Simulation summary

a regular O atom (as a self-trapping site) near the interface of amorphous Al2O3 on amorphous InGa3Zn2O8, 5.8 Å into the amorphous InGa3Zn2O8 from interface 1, at a site bonded to 1 Ga + 2 In by HSE06 (remark: one site in one model; shallow levels aren't counted) → stable charge across the gap of amorphous InGa3Zn2O8 0.00 e